DFT results

SrMg2Al2N4 (Cm); r²SCAN; EFG tensor eigenvalue Vzz for Sr: -1.32 ×10²¹ V/m²; η of the EFG at Sr: 0.36; Sr quadrupolar coupling constant CQ (absolute value): 9.74 MHz; Sr NQR frequency ν_NQR (highest line): 1.61 MHz
MgCu4As2 (P42/mnm); r²SCAN; unscreened free-electron (Drude) plasma energy: 3.22 eV; smallest principal value of unscreened ħω_p: 2.61 eV; lowest plasmon energy: 16.74 eV; solar absorptance of an opaque sample: 50 %; T_lum (film thickness 10 nm): 16 %; width of the energy range where the principal components of Re ε differ in sign: 0.00 eV
LiK7Si8 (Pa-3); HSE; computed band gap: 2.30 eV
PtRh2Mn (P4/mmm); r²SCAN; reflectance at 450 nm: 63 %; reflectance at 550 nm: 68 %; reflectance at 633 nm: 71 %; reflectance at 650 nm: 72 %
RhCoY2B2N2 (P-4m2); r²SCAN; nearest-neighbour bond length d(B–N): 1.50 Å; nearest-neighbour bond length d(Co–B): 2.13 Å; nearest-neighbour bond length d(Rh–B): 2.13 Å; nearest-neighbour bond length d(Y–N): 2.33 Å
Fe2Pt9In (P4/mmm); r²SCAN; volume scaling exponent of the magnetic moment: 0.36; bulk modulus −V(∂P/∂V): 237 GPa
Al3Sc5Ca (P63/mcm); r²SCAN (remark: metallic, and in good metals electrons carry most of the heat); bulk modulus divided by modulus of rigidity: 1.34; longitudinal speed of sound: 6.68 km s⁻¹; S-wave velocity VS: 4.08 km s⁻¹; average acoustic velocity: 4.51 km s⁻¹; ΘD: 477 K; minimum lattice thermal conductivity: 1.0 W/m·K
Tl3TeS3 (C2/m); r²SCAN+rVV10; 6s-projected electron count per Tl site in the occupied bands: 1.8; mean energy of the filled thallium 6s states measured from the Fermi level: -4.63 eV; 6p-projected electron count per Tl site in the occupied bands: 1.1; 5s-projected electron count per Te site in the occupied bands: 1.9; mean energy of the filled tellurium 5s states measured from the Fermi level: -11.47 eV; 5p-projected electron count per Te site in the occupied bands: 3.5
C24H16Cl2Cu2N2O2 (P-1); r²SCAN+rVV10 shifted to the HSE06 gap; long-wavelength refractive index: 2.04; high-frequency dielectric constant: 4.18; n(589 nm): 2.37; long-wavelength birefringence: 0.719; Δn(589 nm): 1.250; optical absorption edge at 1 μm⁻¹ (direct transitions only): 2.23 eV
SnAu3Ba3 (C2/m); r²SCAN; partial DOS of Ba 5d states at EF per eV and Ba atom: 0.62; partial DOS of Au 5d states at EF per eV and Au atom: 0.047; partial DOS of Sn 5s states at EF per eV and Sn atom: 0.032; partial DOS of Sn 5p states at EF per eV and Sn atom: 0.66
SrLa4ON4 (I4/m); r²SCAN; conduction-band density-of-states effective mass: 1.0 m0; electron effective density of states (Nc) at room temperature: 2.5e+19 cm^-3; energy separation to the next conduction band: 0.72 eV; hole effective mass mp*: 0.97 m0; valence band DOS mass: 4.9 m0; effective density of states in the valence band at room temperature: 2.7e+20 cm^-3
Li2HfTiPd2In2 (P-4m2); r²SCAN; average QTAIM atomic volume of Li: 3.3 Å3; average QTAIM atomic volume of Hf: 16.3 Å3; average QTAIM atomic volume of Ti: 12.8 Å3; average QTAIM atomic volume of Pd: 25.0 Å3; average QTAIM atomic volume of In: 22.9 Å3
ZnRh2Sc3 (P4/mmm); r²SCAN; unscreened free-electron (Drude) plasma energy: 4.52 eV; lowest plasmon energy: 12.33 eV; Q_LSP (−ε′/ε″) at 633 nm: 0.33; solar absorptance of an opaque sample: 43 %; T_lum (film thickness 10 nm): 41 %; width of the energy range where the principal components of Re ε differ in sign: 0.00 eV
Y2Rh2Sb (Immm); r²SCAN; L* value: 74; color coordinate a*: -3; CIELAB b*: 0.00; CIE 1976 a,b chroma: 3
C9H9CrNO7 (Cc); r²SCAN+rVV10 shifted to the HSE06 gap; refractive index at 589 nm for light polarized at 8° to a: 1.78; nb(589 nm): 1.90; refractive index at 589 nm nearly normal to the ab plane: 1.93
AcHIBr (R3m); r²SCAN+rVV10; Br quadrupolar coupling constant CQ (absolute value): 7.86 MHz; Br NQR frequency ν_NQR (highest line): 3.93 MHz
CuRu4Hf5 (P4/mmm); r²SCAN; partial DOS of Hf 5d states at EF per eV and Hf atom: 0.39; partial DOS of Ru 4d states at EF per eV and Ru atom: 0.13; partial DOS of Cu 3d states at EF per eV and Cu atom: 0.16
TiTl2NaCl6 (P-1); r²SCAN+U+rVV10; hole effective mass at 2° from the a axis: 3.1 m0; mh* (2° from b): 9.9 m0
La5PtZn2 (Pbam); r²SCAN; interband ε2 at 3 eV: 7.4; interband ε2 at 5 eV: 6.4
YNi2Ga3 (P6/mmm); r²SCAN; reflectance trough wavelength: 470 nm; reflectance at the dip minimum: 45 %
MgEuH4 (Cmc21); r²SCAN shifted to the HSE06 gap; computed absorption onset energy minus bandgap: 0.44 eV; optical absorption edge at 10 μm⁻¹ (direct transitions only): 2.12 eV; α at 589 nm (direct transitions only): 8.7 per μm; ideal solar cell efficiency for a 0.5 μm thick absorber with direct absorption only: 16.7 %
RhTaSi (Pnma); r²SCAN; nearest-neighbour bond length d(Rh–Si): 2.39 Å; nearest-neighbour bond length d(Ta–Si): 2.66 Å
VSeBr (C2/m); HSE; computed Eg (direct): 1.38 eV
NbFeSr4O8 (Cmmm); r²SCAN+U; bulk modulus divided by modulus of rigidity: 1.86; longitudinal speed of sound: 6.55 km s⁻¹; S-wave velocity VS: 3.66 km s⁻¹; average acoustic velocity: 4.08 km s⁻¹; ΘD: 502 K; minimum lattice thermal conductivity: 1.3 W/m·K